When aqueous [NbO(H3SiO4)2(OH)(H2O)2] (distorted octahedral, singlet, ligand bound by 2 O, protonated at O ×6; ligand, in any protonation state: silicate) is calculated with ωB97M-V/SMD//B3LYP-D4 with no outer waters, the intrinsic atomic orbital charge on Nb is 1.83 e, the mean intrinsic atomic orbital charge per H3SiO4 ligand is -0.49 e, the mean intrinsic atomic orbital charge per water ligand is 0.13 e, the intrinsic atomic orbital charge on the oxo ligand is -0.68 e, the intrinsic atomic orbital charge on the hydroxide ligand is -0.43 e and the intrinsic atomic orbital charge on the most positive H is 0.436 e.